m-phase HfO2 (P21/c), Ca dopant at 3.12% of cation sites, O vacancies at 1.56% (charge-compensating) and 3.12% (uncompensated) of O sites, stress-free, one quasi-random Hf31CaO61 cell
functional: r2SCAN+rVV10
effective coordination number of Ca: 4.9
average bond distance of Ca to its bonded neighbors: 2.288 Å
effective coordination number of Hf: 6.5
average bond distance of Hf to its bonded neighbors: 2.122 Å
effective coordination number of O: 3.4
average bond distance of O to its bonded neighbors: 2.125 Å